Nb$_{3}$VRu$_{4}$ in P4/mmm, neutral vanadium monovacancy, 32-atom cell, from the pure elements
functional: r2SCAN+rVV10
defect formation enthalpy ΔH$_{f}$: 2.41 eV

AgBiTe$_{2}$ in R-3m, neutral Te monovacancy, 28-atom cell, from the pure elements
functional: PET-OMAD-S (machine-learned potential)
defect formation enthalpy ΔH$_{f}$: 1.51 eV

CaPt$_{2}$ in P6$_{3}$/mmc, neutral Pt monovacancy (site 1 of 2), 36-atom cell, Pt-rich
functional: HSE
remark: doubtful: it includes the strain energy of another functional's geometry
defect formation enthalpy ΔH$_{f}$: 1.47 eV

Ti$_{3}$S$_{5}$Te in P3m1, neutral interstitial O atom, 36-atom cell, from the pure elements
functional: HSE06+D3(BJ)
remark: doubtful: it includes the strain energy of another functional's geometry
defect formation enthalpy ΔH$_{f}$: -0.64 eV

NaGaAs in C2/m, neutral Na monovacancy, 36-atom cell, from the pure elements
functional: r²SCAN
defect formation enthalpy ΔH$_{f}$: 1.45 eV

TiIrO4 in Pmn21, neutral Ir-on-Ti antisite, 48-atom cell, from the pure elements
functional: GGA-PBEsol
defect formation enthalpy ΔH$_{f}$: 6.66 eV

In$_{7}$Te in Fm-3m, neutral interstitial In, 32-atom cell, Te-rich
functional: r²SCAN
defect formation enthalpy ΔH$_{f}$: 0.58 eV

TaWSe2Te2 in P3m1, neutral Se-on-Te antisite (site 4 of 4), 36-atom cell, from the pure elements
functional: HSE
remark: doubtful: it includes the strain energy of another functional's geometry
defect formation enthalpy ΔH$_{f}$: -0.69 eV

TiNbSi$_{4}$ in C2/m, neutral Ti monovacancy, 36-atom cell, from the pure elements
functional: GGA-PBEsol
defect formation enthalpy ΔH$_{f}$: 2.16 eV

ordered In$_{0.625}$Ga$_{0.375}$Te in I4/mmm, neutral In antisite on the Te site (next to 1 Ga and 5 In), 32-atom cell, from the pure elements
functional: r²SCAN
defect formation enthalpy ΔH$_{f}$: 0.95 eV

CrGa$_{3}$ in P4$_{2}$/mnm, neutral Cr monovacancy, 32-atom cell, Ga-rich
functional: r²SCAN
defect formation enthalpy ΔH$_{f}$: 1.68 eV

Sr$_{2}$Zn$_{7}$In in P-4m2, neutral Zn monovacancy (site 1 of 5), 30-atom cell, from the pure elements
functional: DFT-LDA
remark: doubtful: it includes the strain energy of another functional's geometry
defect formation enthalpy ΔH$_{f}$: 1.24 eV

MgLa$_{2}$Cu$_{3}$Zn$_{4}$ in P-4m2, neutral Cu monovacancy (8-fold site), 30-atom cell, from the pure elements
functional: HSE
remark: doubtful: it includes the strain energy of another functional's geometry
defect formation enthalpy ΔH$_{f}$: 0.88 eV

ScRh2CoB in P4/mmm, neutral Rh-on-B antisite, 30-atom cell, from the pure elements
functional: HSE
remark: doubtful: it includes the strain energy of another functional's geometry
defect formation enthalpy ΔH$_{f}$: 2.62 eV

ordered Mg$_{0.5}$Hg$_{0.5}$Se in P2$_{1}$/m, neutral interstitial H atom, 32-atom cell, from the pure elements
functional: r²SCAN
defect formation enthalpy ΔH$_{f}$: 1.56 eV

Ca2Pd7GaP3 in I-4m2, neutral Pd-on-P antisite (4-fold site), 26-atom cell, from the pure elements
functional: TM
remark: doubtful: it includes the strain energy of another functional's geometry
defect formation enthalpy ΔH$_{f}$: 2.98 eV

Ti4N2PSb in P-6m2, neutral Ti-on-Sb antisite, 32-atom cell, from the pure elements
functional: GGA-PBEsol
defect formation enthalpy ΔH$_{f}$: 0.41 eV

Mg$_{3}$Ga$_{2}$GeO$_{8}$ in Cm, neutral O monovacancy (site 1 of 8), 28-atom cell, from the pure elements
functional: MACE-MPA-0+D3(BJ) (machine-learned potential)
defect formation enthalpy ΔH$_{f}$: 4.79 eV

TiNiAl2 in P3m1, neutral Ni-on-Al antisite (12-fold site), 36-atom cell, from the pure elements
functional: r²SCAN
defect formation enthalpy ΔH$_{f}$: -0.70 eV

RbPbAs in P6$_{3}$mc, neutral Pb monovacancy, 24-atom cell, from the pure elements
functional: SevenNet-l3i5+D3(BJ) (machine-learned potential)
defect formation enthalpy ΔH$_{f}$: 1.55 eV

TaW$_{2}$Mo in Imm2, neutral W antisite on the Mo site, 36-atom cell, from the pure elements
functional: GGA-PBEsol
defect formation enthalpy ΔH$_{f}$: 0.03 eV

TaW2MoSe8 in Cm, neutral W vacancy (site 2 of 2), 24-atom cell, from the pure elements
functional: HSE06+D3(BJ)
remark: doubtful: it includes the strain energy of another functional's geometry
defect formation enthalpy ΔH$_{f}$: 4.18 eV

In$_{5}$Ga$_{2}$As$_{2}$Sb$_{5}$ in R3m, neutral In monovacancy (site 4 of 5), 42-atom cell, from the pure elements
functional: TM
remark: doubtful: it includes the strain energy of another functional's geometry
defect formation enthalpy ΔH$_{f}$: 2.01 eV

SmBi$_{2}$O$_{4}$Br in P4/mmm, neutral Sm monovacancy, 32-atom cell, from the pure elements
functional: GGA-PBEsol
defect formation enthalpy ΔH$_{f}$: 10.97 eV